low-density a-InGaZnO4 model with ρ = 5.24 g·cm⁻³, O atom (of a hydroxyl; neighbours In at 2.17 Å (which has 6 O), In at 2.17 Å (6 O); H at 0.973 Å; 0.97 Å from the defect) at interstitial H (charge +1; as a hydroxyl; nearest metals In at 2.4 Å, In at 2.6 Å, Ga at 2.9 Å, Ga at 3.0 Å and Zn at 3.2 Å) by LAK on r²SCAN geometries (remark: such values missed their lab check; a learned potential made the glass) => oxygen-17 quadrupolar coupling C_Q -6.10 MHz, EFG asymmetry parameter η 0.59